Simulation summary

crystal; symmetry; case; theory; remark; result; expt.
MgSb₂Se₂S₂; No. 186; -; HSE06; -; "theoretical smallest direct gap 0.89 eV; theoretical fundamental gap including spin–orbit effects 0.78 eV"; -
samarium indium sulfide (SmInS₃); No. 11; -; HSE06+D3; 4f levels left out; theoretical smallest direct gap 2.25 eV; -
cesium barium iodide (CsBa₂I₅); No. 63; -; HSE06; -; "theoretical smallest direct gap 4.94 eV; theoretical fundamental gap including spin–orbit effects 4.57 eV; theoretical density 3.85 g/cm^3; E_hull (compound itself excluded from the hull) 36 meV/atom"; CsBa2I5 (P21/c): density 4.8 g/cm³
pyrite-type PtP₂; -; -; HSE06; -; "theoretical smallest direct gap 2.18 eV; theoretical density 9.25 g/cm^3; E_hull (compound itself excluded from the hull) -372 meV/atom"; density 9.25 g/cm³ (pyrite type, 298 K)
tungsten molybdenum oxide (WMo₂O₆); No. 162; -; HSE06; -; "theoretical smallest direct gap 1.39 eV; theoretical density 8.04 g/cm^3"; -
Ti₂GeO₆; No. 60; -; HSE06; -; theoretical smallest direct gap 4.21 eV; -
potassium dysprosium fluoride (KDyF₄); No. 123; -; HSE06; 4f levels left out; theoretical smallest direct gap 9.14 eV; -
palladium tin oxide (Pd₃SnO₈); No. 14; -; HSE06; -; theoretical smallest direct gap 1.95 eV; -
cadmium zinc arsenide (CdZn₂As₂); No. 142; -; HSE06; -; theoretical smallest direct gap 0.83 eV; -
2H-SiC; P63mc; -; HSE06; -; theoretical smallest direct gap 5.07 eV; SiC (3C, F-43m): smallest direct gap 6.0 eV (298 K)
LiCa3Mg5P5S; P3m1; -; HSE06; -; "theoretical smallest direct gap 2.85 eV; theoretical density 2.29 g/cm^3; E_hull (compound itself excluded from the hull) 13 meV/atom"; -
TiCl2; P31m; no spin; HSE06+D3; -; "theoretical smallest direct gap 1.70 eV; theoretical density 3.40 g/cm^3"; TiCl2 (C6, P-3m1): density 3.13 g/cm³
ZnSi₃ON₄; No. 12; -; HSE06; -; theoretical smallest direct gap 4.75 eV; -
sodium lithium lutetium oxide (Na₄Li₂Lu₄O₉); No. 11; -; HSE06; -; "theoretical smallest direct gap 4.63 eV; theoretical density 6.33 g/cm^3"; -
TiTaNbO4N2; P-1; -; r2SCAN; -; theoretical smallest direct gap 2.46 eV; -
potassium titanium zinc silicide (K₂TiZnSi₂); No. 115; -; r2SCANh; -; "theoretical smallest direct gap 1.33 eV; theoretical density 2.75 g/cm^3; E_hull (compound itself excluded from the hull) 156 meV/atom"; -